Computed values

At the HSE06 on r2SCAN geometries level, an O atom (bonded to 1 In, 1 Ga and 1 Zn; 2.96 Å from the defect) at an O vacancy (charge +2; the missing O was bonded to 3 In and 1 Zn; nearest metals In at 2.4 Å, In at 2.6 Å, Zn at 2.8 Å, In at 3.2 Å and Zn at 3.3 Å) in InGaZnO4 (amorphous, low density, 5.24 g/cm³) (remark: such values missed their lab check; a learned potential made the glass; includes a lasting rearrangement of the glass) shows a quadrupole coupling C_Q of ¹⁷O of 5.18 MHz.